Computed values

- non-crystalline In-Zn oxide of metal composition In:Zn = 1:5, Zn atom (bonded to 4 O; 2.90 Å from the defect) at interstitial H (charge +1; as a hydroxyl; nearest metals Zn at 2.4 Å, Zn at 2.6 Å, Zn at 2.6 Å, Zn at 2.8 Å and Zn at 2.9 Å): LAK on r2SCAN geometries (remark: such values missed their lab check; a learned potential made the glass; includes a lasting rearrangement of the glass) ⁶⁷Zn NMR quadrupolar coupling parameter C_Q 35.7 MHz
- indium gallium zinc oxide in R3m, La_In defect, single-mode relaxation time approximation, ordered lattice, neutral defects, n_def = 1e20 cm⁻³, T = 300 K: HSE06 (partly with r2SCAN force constants) + T-matrix and Boltzmann transport (remark: the same calculation in r2SCAN missed its lab check; the real, disordered material conducts heat much less well) phonon MFP Λ at κ_cum/κ_L = 50% 160 nm
- a free-standing (210) film of 8 cation layers cut from antipolar orthorhombic (Pbca) Hf0.5Zr0.5O2, indexed on a 10.0 × 5.2 × 5.1 Å cell, Hf and Zr in alternate planes, with 6 H2O taken up on each face per 73 Å² cell: r2SCAN+rVV10 (remark: not checked against measurements; sensitive to the arrangement of H) avg. bond length (cation layer no. 1 from the higher-vacuum-level surface) 2.140 Å, avg. bond length (cation layer no. 2 from the higher-vacuum-level surface) 2.138 Å, avg. bond length (cation layer no. 3 from the higher-vacuum-level surface) 2.142 Å, avg. bond length (cation layer no. 4 from the higher-vacuum-level surface) 2.141 Å, avg. bond length (cation layer no. 5 from the higher-vacuum-level surface) 2.142 Å, avg. bond length (cation layer no. 6 from the higher-vacuum-level surface) 2.141 Å
- reaction Ru(EtCp)(dmpd)* → Ru(dmpd)* + (EtCp)* on Ru(10-15) precovered with 1.2 (EtCp) per nm², 1.69 nm² cell, dmpd: 2,4-dimethylpentadienyl: RPBE//rev-vdW-DF2 (remark: the barrier may be far too high, as the path may not begin at the reactant's lowest pose; the saddle is mainly another motion than the bond's breaking; the clean surface's value is doubtful; it binds differently on the clean surface) E_TS(covered) − E_TS(clean), both relative to the gas phase 2.31 eV
- N at a subsurface interstitial site of the Si/Ti-terminated Ti5Si3(0001) surface, energetically most favourable site 2.15–4.3 Å into the slab, at 2.1 N atoms per square nanometre: rev-vdW-DF2 (remark: this method missed its lab check on pure metals) energy of absorption per N atom from NH3 gas with release of 3/2 H2 gas (negative if exothermic) -3.43 eV, energy with respect to surface-adsorbed N -1.70 eV
- gas-phase dissociative electron attachment e⁻ + MnCp(CO)2(CNMe) → Mn(CO)2(CNMe) + Cp⁻, CNMe: methyl isocyanide: ωB97M-V//ωB97X-D3(BJ) (remark: not checked against measurements; the double hybrid and the other functionals disagree) thermochemical threshold at 0 K 2.60 eV
- Al3As4In in P-43m, Mo_i defect, ordered alloy, chemical potentials referenced to the elemental phases: r2SCAN with HSE06 band edges (remark: a lower state may be missing; not checked against measurements) midgap formation energy 3.36 eV, favoured charge state with the Fermi energy at the middle of the band gap 0.00 e
- an O vacancy with added 2 H near the interface of SiO2 on the polar faces of Al0.25Ga0.75N, 1.0 Å into the amorphous SiO2 from interface 1, the metal face, (0001), of Al0.25Ga0.75N against SiO2: HSE06 (remark: one site in one model; a metastable level; this method missed its lab check) ε(+2/+1) − E_VBM, Al0.25Ga0.75N 3.31 eV, ε(+1/0) − E_VBM, Al0.25Ga0.75N 0.92 eV
- GaP (F-43m) with a substitutional carbon concentration of 1.5×10²¹ cm⁻³ (6.25% of the phosphorus sublattice), periodic neutral impurities, r2SCAN lattice of the undoped host, spin-orbit coupling neglected: TASK on r2SCAN geometries (remark: not checked against measurements) hole Fermi energy (E_v − E_F) with the acceptors replaced by host atoms and their holes compensated by jellium 0.353 eV
- Pd2Si in P-62m, dissolved Sn, rich limits set by the pure elements or spontaneous vacancies, ignoring other compounds: PBEsol on r2SCAN geometries (remark: not checked against measurements; a lower, disordered structure isn't counted; this route is in doubt) equilibrium E_a for interstitial diffusion from the ground-state site, Pd-rich 5.29 eV, equilibrium E_a for interstitial diffusion from the ground-state site, Si-rich 3.24 eV
- BPSG with an atomic ratio B:P:Si = 3:2:14 (modeled as Si28B6P4O75), one triplet O2 molecule, at one cell's bottleneck, in a ring of 5 Si, 3 B, 2 P and 10 O atoms, centred 2.05 Å from the nearest atom of the undisturbed glass, closest contact O to B 2.48 Å: r2SCAN on r2SCAN+rVV10 geometries (remark: not checked against measurements; the glass is a bond-switching model; the search can miss sites where the gas takes an electron or reacts) activation energy of permeability (peak of the lowest-barrier path across the glass, gas-phase reference) 0.95 eV, migration barrier from the lowest-energy site to the highest saddle point on the most favorable path through the glass 1.02 eV
- Si(100)-(2×1), with one Cl on each dimer atom, etch step (*Si)2(*SiCl)SiCl + Br(g) → Si-Br-Si, with the radical bridging the two atoms whose bond has parted (Br• breaking the Si-Si dimer bond), 1.18 nm² cell: rev-vdW-DF2//r2SCAN+rVV10 (remark: r2SCAN+rVV10 missed its lab check on barriers; a barrierless path may exist; its electronic state is in doubt; other bonds change too; semilocal DFT tends to lower or remove radicals' barriers; the path was followed in a higher electronic state; the saddle covers only part of the step) activation barrier in the reverse direction 0.72 eV
- (101) surface of α-cristobalite SiO2 with 4.9 Q³ silanols/nm², band of the antisymmetric C-H stretch of CH3 bonded to N (the lower in wavenumber of 2 such; 6 modes per cell) at the reacting site after the step Ge-O-H* + Hf(NMe2)4 → Ge-O-Hf(NMe2)3* + HNMe2 (earlier: GeCl4 binds at O-H and loses Cl as HCl, then H2O replaces the grafted group's Cl with OH, releasing HCl (three times)), cell area 1.6 nm²: rev-vdW-DF2 (remark: such values missed their lab check in r2SCAN+rVV10; the product may have lower forms) intensity-weighted band center in the harmonic approximation 2892 cm-1
- monoclinic hafnium oxide in P2_1/c, Nb_Hf–Si_Hf pair, net magnetization 2 μB (q = -1), 1 μB (q = -2), metastable geometry for q = -2: DD-r2SCAN (remark: the host also self-traps holes; such values missed their lab check) vertical transition energy for radiative hole capture, initial charge state -2 5.08 eV
- non-crystalline Ga-Zn oxide of metal composition Ga:Zn = 5:1, Zn atom (bonded to 4 O; 3.10 Å from the defect) at an O vacancy with two H 2.7 and 4.2 Å away (charge +2; as one H on metal and a hydroxyl; the missing O was bonded to 3 Ga; the metals nearest to the vacant site are Ga at 2.0 Å, Ga at 2.1 Å, Ga at 2.4 Å, Ga at 2.8 Å and Ga at 3.4 Å): r2SCAN (remark: not checked against measurements; a learned potential made the glass; without the cell's charged background, about 0.2 eV higher per unit of positive charge; with the core hole its sign may differ) Zn 1s binding energy shift in the initial-state approximation, relative to the Zn mean in the pristine film -0.07 eV, initial-state Zn 1s core-level binding energy shift relative to the same atom in the defect-free structure -0.22 eV
- WSi2 in I4/mmm, Be migration by the vacancy mechanism, on Si's site, paired with a vacancy of Si: RPBE on r2SCAN geometries (remark: not checked against measurements; may not be converged with the cell's size) vacancy–solute binding energy, positive for attraction -0.34 eV